Simulation summary

PBEsol (partly with r2SCAN force constants) + T-matrix and Boltzmann transport gives platinum on the aluminum site in alpha-aluminum(III) oxide (charge +1, no free-carrier scattering, 1e20 defects/cm³, averaged over directions) (remark: the same calculation in r2SCAN missed its lab check on dopants that give free carriers; the defect's scattering is probably a little low) a lattice thermal conductivity at 300 K (with only the defect's force-constant change) of 33.7 W/(m K).
PBEsol (partly with r2SCAN force constants) + T-matrix and Boltzmann transport predicts that sulfur on the oxygen site in IGZO (ZnInGaO4) (#160) (ordered model, (1 Ga + 3 Zn)-coordinated O site, neutral, 1e20 defects/cm³, averaged over directions) (remark: the same calculation in r2SCAN missed its lab check; the real, disordered material conducts heat much less well) has a lattice thermal conductivity at 300 K (with only the defect's mass change) of 23.1 W/(m K) and a lattice thermal conductivity at 300 K (with only the defect's force-constant change) of 20.7 W/(m K).
HSE06 (partly with r2SCAN force constants) + T-matrix and Boltzmann transport predicts that a vacancy on C's site in 4H-carborundum (4H polytype, quasi-cubic (k) C site, charge +2, no free-carrier scattering, 1e20 defects/cm³, averaged over directions) (remark: the same calculation in r2SCAN missed its lab check on dopants that give free carriers; the defect's scattering is probably a little low; from a small supercell, whose images affect the defect strongly; a lower structure may have been missed; this charge state may not be the stable one) has a lattice thermal conductivity at 300 K (free paths limited by boundaries to 20 nm) of 25.0 W/(m K), a lattice thermal conductivity at 300 K (free paths limited by boundaries to 100 nm) of 50.9 W/(m K) and a lattice thermal conductivity at 300 K (free paths limited by boundaries to 1000 nm) of 87.5 W/(m K).
r2SCAN + T-matrix and Boltzmann transport gives gadolinium on the aluminum site in aluminium nitride (AlN) (neutral, averaged over directions) (remark: this method missed its lab check) a lattice thermal conductivity at 300 K (1e17 defects/cm³) of 340 W/(m K), a lattice thermal conductivity at 300 K (1e18 defects/cm³) of 317 W/(m K), a lattice thermal conductivity at 300 K (1e19 defects/cm³) of 245 W/(m K), a lattice thermal conductivity at 300 K (1e20 defects/cm³) of 113 W/(m K) and a lattice thermal conductivity at 300 K (1e21 defects/cm³) of 29.7 W/(m K).
PBEsol (partly with r2SCAN force constants) + T-matrix and Boltzmann transport gives N on As's site in zinc-blende GaAs (F-43m) (neutral, 1e20 defects/cm³) (remark: the same calculation in r2SCAN missed its lab check) a lattice thermal conductivity at 300 K (free paths limited by boundaries to 20 nm) of 5.01 W/(m K), a lattice thermal conductivity at 300 K (free paths limited by boundaries to 100 nm) of 10.2 W/(m K) and a lattice thermal conductivity at 300 K (free paths limited by boundaries to 1000 nm) of 19.0 W/(m K).
r2SCAN + T-matrix and Boltzmann transport gives Fe on Mg's site in MgO (Fm-3m) (charge +1, 5 unpaired electrons, no free-carrier scattering, 1e20 defects/cm³) (remark: this method missed its lab check on dopants that give free carriers; the defect's scattering is probably a little low; leaves out scattering by the defect's spin or reorientation) a lattice thermal conductivity at 300 K (with only the defect's force-constant change) of 50.8 W/(m K).
r2SCAN + T-matrix and Boltzmann transport gives As on Si's site in beta-Si3N4 (P63/m) (charge +1, no free-carrier scattering, averaged over directions) (remark: this method missed its lab check on dopants that give free carriers; the defect's scattering is probably a little low; this method makes the pure crystal's conductivity far too high) a lattice thermal conductivity at 300 K (1e17 defects/cm³) of 205 W/(m K), a lattice thermal conductivity at 300 K (1e18 defects/cm³) of 202 W/(m K), a lattice thermal conductivity at 300 K (1e19 defects/cm³) of 183 W/(m K), a lattice thermal conductivity at 300 K (1e20 defects/cm³) of 115 W/(m K) and a lattice thermal conductivity at 300 K (1e21 defects/cm³) of 46.7 W/(m K).
PBEsol (partly with r2SCAN force constants) + T-matrix and Boltzmann transport predicts that Mg on B's site in BN (F-43m) (charge +1, 2 unpaired electrons, no free-carrier scattering, 1e20 defects/cm³) (remark: the same calculation in r2SCAN missed its lab check on dopants that give free carriers; the defect's scattering is probably a little low; leaves out scattering by the defect's spin or reorientation; rough, as its spin state depends on the k-points) has a lattice thermal conductivity at 300 K (free paths limited by boundaries to 20 nm) of 55.8 W/(m K), a lattice thermal conductivity at 300 K (free paths limited by boundaries to 100 nm) of 131 W/(m K) and a lattice thermal conductivity at 300 K (free paths limited by boundaries to 1000 nm) of 228 W/(m K).
HSE06 (partly with r2SCAN force constants) + T-matrix and Boltzmann transport predicts that boron on the gallium site in gallium mononitride (GaN) (neutral, 1e20 defects/cm³, averaged over directions) (remark: the same calculation in r2SCAN missed its lab check; from a small supercell, whose images affect the defect strongly) has a lattice thermal conductivity at 300 K (free paths limited by boundaries to 20 nm) of 17.4 W/(m K), a lattice thermal conductivity at 300 K (free paths limited by boundaries to 100 nm) of 41.0 W/(m K) and a lattice thermal conductivity at 300 K (free paths limited by boundaries to 1000 nm) of 87.0 W/(m K).
PBEsol (partly with r2SCAN force constants) + T-matrix and Boltzmann transport predicts that zinc on the tin site in rutile tin(IV) oxide (charge -2, no free-carrier scattering, 1e20 defects/cm³, averaged over directions) (remark: the same calculation in r2SCAN missed its lab check on dopants that give free carriers; the defect's scattering is probably a little low; the change in the bonds probably reaches beyond the atoms calculated) has a lattice thermal conductivity at 300 K (with only the defect's force-constant change) of 28.6 W/(m K).
PBEsol (partly with r2SCAN force constants) + T-matrix and Boltzmann transport predicts that sodium on the gallium site in α-gallium sesquioxide (charge -2, no free-carrier scattering, 1e20 defects/cm³, averaged over directions) (remark: the same calculation in r2SCAN missed its lab check on dopants that give free carriers; the defect's scattering is probably a little low) has a lattice thermal conductivity at 300 K (with only the defect's force-constant change) of 14.0 W/(m K).
r2SCAN + T-matrix and Boltzmann transport predicts that copper on the germanium site in zinc blende Ge0.5Si0.5 (ordered model, charge -1, no free-carrier scattering, 1e20 defects/cm³) (remark: this method missed its lab check on dopants that give free carriers; rough, as its electronic state depends on the k-points; the real, disordered material conducts heat much less well; sensitive to a small gap between the defect's levels) has a lattice thermal conductivity at 300 K (free paths limited by boundaries to 20 nm) of 7.26 W/(m K), a lattice thermal conductivity at 300 K (free paths limited by boundaries to 100 nm) of 13.4 W/(m K) and a lattice thermal conductivity at 300 K (free paths limited by boundaries to 1000 nm) of 19.2 W/(m K).
r2SCAN + T-matrix and Boltzmann transport predicts that nitrogen at an interstitial site in cubic boron monoarsenide (#216) (charge -1, no free-carrier scattering, 1e20 defects/cm³) (remark: this method missed its lab check on dopants that give free carriers; rough, as an atom is too loosely held to be harmonic) has a lattice thermal conductivity at 300 K (with only the defect's force-constant change, as if it had no mass) of 203 W/(m K).
HSE06 (partly with r2SCAN force constants) + T-matrix and Boltzmann transport gives Cl on O's site in bixbyite In2O3 (Ia-3) (charge +1, no free-carrier scattering, 1e20 defects/cm³) (remark: the same calculation in r2SCAN missed its lab check on dopants that give free carriers) a lattice thermal conductivity at 300 K (with only the defect's mass change) of 12.7 W/(m K).
HSE06 (partly with r2SCAN force constants) + T-matrix and Boltzmann transport predicts that a substitutional germanium impurity in diamond (carbon) (neutral) (remark: the same calculation in r2SCAN missed its lab check) has a lattice thermal conductivity at 300 K (1e17 defects/cm³) of 2590 W/(m K), a lattice thermal conductivity at 300 K (1e18 defects/cm³) of 2400 W/(m K), a lattice thermal conductivity at 300 K (1e19 defects/cm³) of 1670 W/(m K) and a lattice thermal conductivity at 300 K (1e20 defects/cm³) of 637 W/(m K).
HSE06 (partly with r2SCAN force constants) + T-matrix and Boltzmann transport predicts that magnesium on the gallium site in gallium monophosphide (GaP) (charge -1, no free-carrier scattering) (remark: the same calculation in r2SCAN missed its lab check on dopants that give free carriers; the defect's scattering is probably a little low) has a lattice thermal conductivity at 300 K (1e17 defects/cm³) of 114 W/(m K), a lattice thermal conductivity at 300 K (1e18 defects/cm³) of 113 W/(m K), a lattice thermal conductivity at 300 K (1e19 defects/cm³) of 103 W/(m K), a lattice thermal conductivity at 300 K (1e20 defects/cm³) of 62.8 W/(m K) and a lattice thermal conductivity at 300 K (1e21 defects/cm³) of 24.6 W/(m K).